First-principles data

When GaWNbC in Pm is calculated with r²SCAN, the average distance from the W site to its 3 nearest neighbors is 2.120 angstrom.